compound & symmetry & theory & bulk modulus K [GPa] \\
\hline
2H-barium nickelate & P6$_3$/mmc & r2SCAN+U & 99 \\
titanium niobium silicide Ti$_2$NbSi & P4$_2$/n & GGA-PBEsol & 155 \\
scandium titanium silicide Sc$_2$Ti$_3$Si$_4$ & P2$_1$/c & r²SCAN & 129 \\
LiMgPO4 & Pnma & r²SCAN & 97 \\
potassium scandium fluoride KSc$_2$F$_7$ & Cmmm & r²SCAN & 82 \\
OsSn intermetallic & P2$_1$3 & r²SCAN & 188 \\
calcium indium tin nitride CaIn$_2$SnN$_4$ & I$\bar{4}$2m & r²SCAN & 124 \\
laihunite (Fe$_3$O$_8$Si$_2$) & - & r2SCAN+U & 131 \\
yttrium iridium oxide Y$_3$IrO & Cmcm & r²SCAN & 103 \\
sodium barium aluminum hydride NaBa$_2$Al$_2$H$_{11}$ & I4/mmm & r²SCAN & 30 \\
magnesium tin oxide MgSn$_2$O$_5$ & C2/c & r²SCAN & 155 \\
Ca3LaNi2 & C2/m & r²SCAN & 26 \\